Formula; Space group; Functional; Calculated bandgap energy [eV]
ScAlGe2; I4/mmm; DFT-r2SCAN; 0.00